DFT results

| Formula | Space group | System | Method | Result |
|---|---|---|---|---|
| Pt5Cr | Pm, monoclinic | - | HSE03 | density of states within about 0.4 eV of the Fermi level 0.654 states/eV per atom; largest spin moment on one atom 3.468 μB |
| NbCsCl6 | F-43m, cubic | - | DFT (LDA) | energy of formation -1.97 eV/atom |
| YCaSe2 | P4/mmm, tetragonal | - | SevenNet-l3i5 (machine-learned potential) | energy of formation -1.86 eV/atom |
| NiTi4Hf2Sb | Pm, monoclinic | under biaxial strain of -0.8% in the (100) plane | HSE12s | theoretical band gap 0.00 eV |